First-principles data

Q: What does r²SCAN give for Au2NdSi2 (space group I4/mmm, no. 139)?
A: The dNN(Si–Si) is 2.34 Å, the closest Au–Si contact distance is 2.56 Å and the closest Nd–Si contact distance is 3.26 Å.